Computed values

orthorhombic YRh$_2$Al$_5$ (No. 71) by r2SCAN → Im ε$_{inter}$ at ħω = 3 eV 11, Im ε$_{inter}$ at ħω = 5 eV 8.1
monoclinic PtIr$_2$Te$_6$ (No. 12) by r²SCAN+rVV10 → Im ε$_{inter}$ at ħω = 0.5 eV 30, Im ε$_{inter}$ at ħω = 0.75 eV 24, Im ε$_{inter}$ at ħω = 1 eV 18, Im ε$_{inter}$ at ħω = 1.25 eV 16, Im ε$_{inter}$ at ħω = 1.5 eV 16, Im ε$_{inter}$ at ħω = 2 eV 19
Ru2Rh9Pt (P4/mmm) by r2SCAN → Im ε$_{inter}$ at ħω = 3 eV 17, Im ε$_{inter}$ at ħω = 5 eV 4.0
tetragonal Ru$_2$VGa (No. 123) by r2SCAN → Im ε$_{inter}$ at ħω = 3 eV 35, Im ε$_{inter}$ at ħω = 5 eV 11